r²SCAN+rVV10 gives (Sc,Ta)-codoped Hf0.5Zr0.5O2 in the non-polar Pbcn phase, with Sc on 6.25% and Ta on 6.25% of cation sites (fully relaxed Hf14Zr14Sc2Ta2O64 supercell, one special quasi-random structure) a volume/cation of 36.46 Å³.